Simulation summary

Q: What does rev-vdW-DF2 on r2SCAN+rVV10 geometries give for one H2O molecule in densified SiO2 glass (at one cell's lowest site, centred 2.65 Å from the nearest atom of the undisturbed glass, closest contact H to O 1.98 Å) (remark: not checked against measurements; the glass is a bond-switching model)?
A: The incorporation energy E_inc (free-gas reference, negative means bound) is -0.26 eV.